BaYbHf2O6 (barium ytterbium hafnium oxide) [Pmn21] by r2SCAN => average volume per atom 13.7 Å3/atom
Sc3AlTe6 (scandium aluminum telluride) [R3] by r2SCAN => magnetic moment per atom 0.00 μB per atom